Computed values

Q: What does r2SCAN+rVV10 give for the band of the symmetric Si-O stretch of O bonded to Mo and Si (mixed with the Si-O stretch of O bonded to Mo and Si; Mo-O stretch of O bonded to Mo and Si; one mode per cell) at the reacting site after the step O-H* + (O)2MoCl3* → (O)3MoCl2* + HCl (earlier: MoCl5 binds at O-H and loses Cl as HCl, then the grafted group loses Cl as HCl to another O-H) on a-SiO₂ surface at a coverage of 4.1 OH/nm² (1.5 nm² cell) (remark: not checked against measurements; one small patch, and a learned potential made the glass; the product may have lower forms)?
A: The infrared intensity (per cell, field normal to the surface) is 280 km/mol.